Within r2SCAN+rVV10, one Ne atom in Sc2O3 glass (remark: not checked against measurements; a learned potential made the glass; in some cells one of the path's saddles is unconfirmed, so the barrier may be too low, or a lower path may be missing, or the gas only turns or shifts at the saddle) is found to have a barrier to permeation (highest point of the easiest path through the glass, relative to the free gas, median over 5 cells) of 2.58 eV, a barrier to permeation with zero-point energy (highest point of the easiest path through the glass, relative to the free gas, median over 5 cells) of 2.62 eV, a barrier to diffusion (highest point of the easiest path through the glass, relative to the lowest site, median over 5 cells) of 1.79 eV and a barrier to diffusion with zero-point energy (highest point of the easiest path through the glass, relative to the lowest site, median over 5 cells) of 1.80 eV.
One Xe atom in amorphous GeSe2 (at one cell's bottleneck, centred 2.23 Å from the nearest atom of the undisturbed glass, closest contact Xe to Se 3.33 Å) was studied in r2SCAN+rVV10 (remark: not checked against measurements; a learned potential made the glass; what the saddle joins is unconfirmed; counted from a lower form of the glass; the top is approximate, as no saddle converged), where its barrier to permeation (highest point of the easiest path through the glass, relative to the free gas) equals 1.66 eV, its barrier to diffusion (highest point of the easiest path through the glass, relative to the lowest site) equals 1.81 eV and its zero-point correction to the barrier to permeation equals 0.01 eV.
One triplet O2 molecule in MgSiO3 glass (at one cell's bottleneck, in a ring of 4 Mg, 2 Si and 6 O atoms, centred 1.98 Å from the nearest atom of the undisturbed glass, closest contact O to Mg 2.11 Å) was studied in r2SCAN on r2SCAN+rVV10 geometries (remark: not checked against measurements; a learned potential made the glass; bonds of the glass change; the search can miss sites where the gas takes an electron or reacts; counted from a lower form of the glass; the gas is partly an ion, which semilocal DFT favours), where its barrier to permeation (highest point of the easiest path through the glass, relative to the free gas) equals 2.31 eV and its barrier to diffusion (highest point of the easiest path through the glass, relative to the lowest site) equals 2.35 eV.
One Kr atom in Al3O3N glass (at one cell's bottleneck, in a ring of 5 Al, 2 N and 3 O atoms, centred 1.84 Å from the nearest atom of the undisturbed glass, closest contact Kr to N 2.47 Å) was studied in rev-vdW-DF2 on r2SCAN+rVV10 geometries (remark: not checked against measurements; a learned potential made the glass; bonds of the glass change; a lower path may be missing), where its barrier to permeation (highest point of the easiest path through the glass, relative to the free gas) equals 6.82 eV and its barrier to diffusion (highest point of the easiest path through the glass, relative to the lowest site) equals 3.60 eV.
Within rev-vdW-DF2 on r2SCAN+rVV10 geometries, one N2 molecule in Zr2Al2O7 glass (at the migration bottleneck of one glass model, centred 1.51 Å from the nearest atom before gas insertion, tightest contact 2.17 Å from guest N to host O) (remark: not checked against measurements; a learned potential made the glass; bonds of the glass change; for the intact gas, which may also react with the glass; the gas is partly an ion, which semilocal DFT favours; a lower path may be missing) is found to have a barrier to permeation (highest point of the easiest path through the glass, relative to the free gas) of 5.75 eV and a barrier to diffusion (highest point of the easiest path through the glass, relative to the lowest site) of 3.62 eV.
One Ne atom in amorphous InGaZnO4 (at one cell's bottleneck, in a ring of 2 Ga, 1 In, 2 Zn and 5 O atoms, centred 0.91 Å from the nearest atom of the undisturbed glass, closest contact Ne to Zn 2.15 Å) was studied in r2SCAN+rVV10 (remark: not checked against measurements; a learned potential made the glass; bonds of the glass change; the top is approximate, as no saddle converged), where its barrier to permeation (highest point of the easiest path through the glass, relative to the free gas) equals 2.10 eV, its barrier to diffusion (highest point of the easiest path through the glass, relative to the lowest site) equals 1.63 eV and its zero-point correction to the barrier to permeation equals 0.03 eV.
Within r2SCAN+rVV10, one H2O molecule in amorphous La2Si2O7 (at one cell's bottleneck, centred 1.57 Å from the nearest atom of the undisturbed glass, closest contact H to O 1.39 Å) (remark: not checked against measurements; a learned potential made the glass; bonds of the glass change; for the intact gas, which may also react with the glass; what the saddle joins is unconfirmed; the barrier is only a lower bound for its path; a lower path may be missing) is found to have a barrier to permeation (highest point of the easiest path through the glass, relative to the free gas) of 0.74 eV, a barrier to diffusion (highest point of the easiest path through the glass, relative to the lowest site) of 1.87 eV and a zero-point correction to the barrier to permeation of 0.09 eV.
Within r2SCAN on r2SCAN+rVV10 geometries, one H2O molecule in GeSe glass (at the migration bottleneck of one glass model, centred 1.66 Å from the nearest atom before gas insertion, tightest contact 2.19 Å from guest H to host Se) (remark: not checked against measurements; a learned potential made the glass; a lower path may be missing) is found to have a barrier to permeation (highest point of the easiest path through the glass, relative to the free gas) of 1.01 eV and a barrier to diffusion (highest point of the easiest path through the glass, relative to the lowest site) of 1.34 eV.
Within r2SCAN on r2SCAN+rVV10 geometries, one triplet O2 molecule in ZrSiO4 glass (at one cell's bottleneck, in a ring of 2 Zr, 4 Si and 6 O atoms, centred 1.7 Å from the nearest atom of the undisturbed glass, closest contact O to O 2.41 Å) (remark: not checked against measurements; a learned potential made the glass; the search can miss sites where the gas takes an electron or reacts) is found to have a barrier to permeation (highest point of the easiest path through the glass, relative to the free gas) of 2.31 eV and a barrier to diffusion (highest point of the easiest path through the glass, relative to the lowest site) of 2.34 eV.
Within rev-vdW-DF2 on r2SCAN+rVV10 geometries, one CO molecule in GeS2 glass (at the migration bottleneck of one glass model, centred 2.85 Å from the nearest atom before gas insertion, tightest contact 3.21 Å from guest C to host S) (remark: not checked against measurements; a learned potential made the glass; the barrier is only a lower bound for its path) is found to have a barrier to permeation (highest point of the easiest path through the glass, relative to the free gas) of 0.65 eV and a barrier to diffusion (highest point of the easiest path through the glass, relative to the lowest site) of 0.95 eV.
Within r2SCAN+rVV10, one H2O molecule in Na2Si2O5 glass (at one cell's bottleneck, in a ring of 4 Na, 2 Si and 6 O atoms, centred 0.4 Å from the nearest atom of the undisturbed glass, closest contact H to O 1.60 Å) (remark: not checked against measurements; a learned potential made the glass; bonds of the glass change; for the intact gas, which may also react with the glass; a lower path may be missing) is found to have a barrier to permeation (highest point of the easiest path through the glass, relative to the free gas) of 0.16 eV, a barrier to diffusion (highest point of the easiest path through the glass, relative to the lowest site) of 1.37 eV and a zero-point correction to the barrier to permeation of 0.12 eV.
One N2 molecule in SnO2 glass (at one cell's bottleneck, in a ring of 5 Sn and 5 O atoms, centred 1.75 Å from the nearest atom of the undisturbed glass, closest contact N to O 2.25 Å) was studied in r2SCAN on r2SCAN+rVV10 geometries (remark: not checked against measurements; a learned potential made the glass; bonds of the glass change; for the intact gas, which may also react with the glass), where its barrier to permeation (highest point of the easiest path through the glass, relative to the free gas) equals 5.36 eV and its barrier to diffusion (highest point of the easiest path through the glass, relative to the lowest site) equals 3.47 eV.
One HCl molecule in TiSi2O6 glass (at one cell's bottleneck, in a ring of 1 Ti, 7 Si and 8 O atoms, centred 1.76 Å from the nearest atom of the undisturbed glass, closest contact H to O 1.69 Å) was studied in r2SCAN+rVV10 (remark: not checked against measurements; a learned potential made the glass; bonds of the glass change; for the intact gas, which may also react with the glass; counted from a lower form of the glass), where its barrier to permeation (highest point of the easiest path through the glass, relative to the free gas) equals 2.26 eV, its barrier to diffusion (highest point of the easiest path through the glass, relative to the lowest site) equals 2.55 eV and its zero-point correction to the barrier to permeation equals 0.09 eV.
One CO2 molecule in amorphous Si30B8O72 (borosilicate glass, 4 B : 15 Si) (at one cell's bottleneck, in a ring of 6 Si, 1 B and 7 O atoms, centred 1.88 Å from the nearest atom of the undisturbed glass, closest contact C to O 2.43 Å) was studied in r2SCAN+rVV10 (remark: not checked against measurements; the glass is a bond-switching model), where its barrier to permeation (highest point of the easiest path through the glass, relative to the free gas) equals 0.98 eV, its barrier to diffusion (highest point of the easiest path through the glass, relative to the lowest site) equals 1.46 eV and its zero-point correction to the barrier to permeation equals 0.05 eV.
One NO molecule in SiO2 in a low-density amorphous state was studied in r2SCAN+rVV10 (remark: not checked against measurements; the glass is a bond-switching model; the search can miss sites where the gas takes an electron or reacts; in some cells what the saddle joins is unconfirmed, or the top is approximate, as no saddle converged), where its barrier to permeation (highest point of the easiest path through the glass, relative to the free gas, median over 5 cells) equals -0.18 eV, its barrier to permeation with zero-point energy (highest point of the easiest path through the glass, relative to the free gas, median over 5 cells) equals -0.17 eV, its barrier to diffusion (highest point of the easiest path through the glass, relative to the lowest site, median over 5 cells) equals 0.14 eV and its barrier to diffusion with zero-point energy (highest point of the easiest path through the glass, relative to the lowest site, median over 5 cells) equals 0.15 eV.
One H2 molecule in In2O3 glass (at one cell's bottleneck, in a ring of 4 In and 4 O atoms, centred 1.81 Å from the nearest atom of the undisturbed glass, closest contact H to O 1.89 Å) was studied in r2SCAN on r2SCAN+rVV10 geometries (remark: not checked against measurements; a learned potential made the glass; bonds of the glass change; for the intact gas, which may also react with the glass), where its barrier to permeation (highest point of the easiest path through the glass, relative to the free gas) equals 1.71 eV and its barrier to diffusion (highest point of the easiest path through the glass, relative to the lowest site) equals 1.00 eV.